## molybdenum in place of an titanium atom in amorphous TiN, site-averaged
RPBE on r²SCAN geometries results
remark: not checked against measurements; a learned potential made the glass
ΔE_sub, reference: bulk Mo, bulk Ti: 2.23 eV

## gaseous Cu(iPr-amd), 10 Pa in 100 Pa of N2, iPr-amd: N,N'-diisopropylacetamidinate
unimolecular rate theory on PBE0-D3(BJ) results
remark: the same calculation in ωB97M-V missed its lab check on main-group rates; the vapour is mostly oligomers, which may decompose faster; faster routes may be missing
log10 of the total one-step unimolecular decomposition rate by way of monomers in s⁻¹ (100 °C): -20.9
log10 of the total one-step unimolecular decomposition rate by way of monomers in s⁻¹ (200 °C): -11.1
log10 of the total one-step unimolecular decomposition rate by way of monomers in s⁻¹ (300 °C): -4.8
log10 of the total one-step unimolecular decomposition rate by way of monomers in s⁻¹ (400 °C): -1.2
temperature at which the total one-step unimolecular decomposition rate by way of monomers reaches 0.01 s⁻¹: 375 °C